Calculated properties

| Compound | System | Theory | Voronoi atomic spin population ρ [electrons] |
|---|---|---|---|
| rutile GeO2 | platinum substitutional on germanium (Pt_Ge), charge +1, spin 1/2, about D2h symmetry, nucleus: Pt with 6 O at 1.91 to 1.95 Å, part of the defect and with the most spin | r2SCAN on HSE06 geometries | 0.367 |